Crystal, Case, Functional, Remark, "Eth (thermochemical, 0 K) [eV]"
gas-phase dissociative electron attachment e⁻ + Ti(MeCp)H3 → TiH3 + MeCp⁻, -, ωB97M-V//ωB97X-D3(BJ), "not checked against measurements; unsure, as CCSD(T) disagrees", 2.18
the gas-phase ion-pair formation e⁻ + SnEt2Cl2 → SnEtCl2⁻ + C2H5⁺ + e⁻, -, CCSD(T)//ωB97X-D3(BJ), not checked against measurements, 7.76
the gas-phase dissociative ionization e⁻ + MnCp(CO)(OH2) → MnCp(CO) + H2O⁺ + 2 e⁻, -, B2GP-PLYP-D3(BJ)//ωB97X-D3(BJ), not checked against measurements; a ground state's spin is unsure; spin-contaminated, 12.80
gas-phase dissociative ionization e⁻ + GeMe3(SMe) → GeMe3 + SMe⁺ (rearranged) + 2 e⁻, -, B2GP-PLYP-D3(BJ)//ωB97X-D3(BJ), not checked against measurements, 11.30
gas-phase reaction Sc(CH(CH3)2)Cl2 + e⁻ → ScCl2 + CH(CH3)2⁻, -, r2SCAN-D4//ωB97X-D3(BJ), not checked against measurements, 3.04
gas-phase dissociative electron attachment e⁻ + PdCl2(tmeda) → PdCl2⁻ + tmeda, tmeda: tetramethylethylenediamine, PBE0-D3(BJ)//ωB97X-D3(BJ), not checked against measurements, -0.86
gas-phase dissociative ionization e⁻ + LaCl3(OMe2) → LaCl3⁺ + Me2O + 2 e⁻, -, CCSD(T)//ωB97X-D3(BJ), not checked against measurements, 11.44
the gas-phase dissociative ionization e⁻ + IrCp(OH2) → IrCp + H2O⁺ + 2 e⁻, -, CCSD(T)//ωB97X-D3(BJ), not checked against measurements; a ground state's spin is unsure, 13.46
gas-phase ion-pair formation e⁻ + BMe2(SiMe3) → BMe(SiMe3)⁺ + CH3⁻ + e⁻, -, CCSD(T)//ωB97X-D3(BJ), not checked against measurements, 10.15
gas-phase dissociative electron attachment e⁻ + Ti(OMe)4(SMe2) → Ti(OMe)4⁻ + Me2S, -, r2SCAN-D4//ωB97X-D3(BJ), not checked against measurements, 0.29
gas-phase dissociative ionization e⁻ + CrCp(OH) → CrCp + OH⁺ + 2 e⁻, -, ωB97M-V//ωB97X-D3(BJ), not checked against measurements, 17.41
the gas-phase dissociative ionization e⁻ + P(NEt2)2(OH) → P(NEt2)(OH)⁺ + NEt2 + 2 e⁻, -, B2GP-PLYP-D3(BJ)//ωB97X-D3(BJ), not checked against measurements, 8.71
gas-phase dissociative electron attachment e⁻ + SiI(OMe)3 → Si(OMe)3 + I⁻, -, CCSD(T)//ωB97X-D3(BJ), not checked against measurements, 0.63
"electron-induced cleavage of a free Mn(SiH3)(CO)5 molecule into neutral Mn(CO)5, the SiH3⁺ fragment ion and 2 outgoing electrons", -, PBE0-D3(BJ)//ωB97X-D3(BJ), not checked against measurements, 10.75
gas-phase reaction e + Sn(GeH3)Cl3 → Sn(GeH3)Cl2 + Cl⁺ + 2e, -, CCSD(T)//ωB97X-D3(BJ), not checked against measurements, 16.61
gas-phase dipolar dissociation e⁻ + MoCl5(thf) → MoCl5⁻ + THF⁺ + e⁻, thf: tetrahydrofuran, PBE0-D3(BJ)//ωB97X-D3(BJ), not checked against measurements, 5.79